Q: What does HSE06 give for ZnAuAs (P-42m) (remark: doubtful: it includes the strain energy of another functional's geometry)?
A: The energy difference ΔE with respect to the F-43m ordered configuration is 36.76 meV atom⁻¹.

Q: What does HSE06 give for IrTaGe (P4/nmm) (remark: doubtful: it includes the strain energy of another functional's geometry)?
A: The energy difference ΔE with respect to the F-43m ordered configuration is 367.6 meV atom⁻¹.

Q: What does SCAN give for InAuZr (P4₂/mmc) (remark: doubtful: it includes the strain energy of another functional's geometry)?
A: The energy difference ΔE with respect to the F-43m ordered configuration is 333.0 meV atom⁻¹.

Task: estimate the r²SCAN result for PtRhScMg (P4/nmm) (remark: doubtful).
Answer: energy difference ΔE with respect to the F-43m ordered configuration -11.88 meV atom⁻¹

Q: What does optB88-vdW give for ZrIrAs (P42/mmc) (remark: doubtful: it includes the strain energy of another functional's geometry)?
A: The energy difference ΔE with respect to the F-43m ordered configuration is 338.1 meV atom⁻¹.

Task: estimate the LDA result for CoTaSi (P4/nmm) (remark: doubtful: it includes the strain energy of another functional's geometry).
Answer: energy difference ΔE with respect to the F-43m ordered configuration 566.0 meV atom⁻¹

Q: What does LDA give for HgBaKSb (P4₂/mmc) (remark: doubtful: it includes the strain energy of another functional's geometry)?
A: The energy difference ΔE with respect to the F-43m ordered configuration is 16.26 meV atom⁻¹.

Q: What does LDA give for GaFeMnW (P-42m) (remark: doubtful: it includes the strain energy of another functional's geometry)?
A: The energy difference ΔE with respect to the F-43m ordered configuration is 35.99 meV atom⁻¹.